Simulation summary

1. trigonal PdAu2InSb (space group P3m1, #156), in the PdNi2InSb lattice: PBEsol lowest optical phonon at the zone centre (negative if imaginary) 100.1 cm⁻¹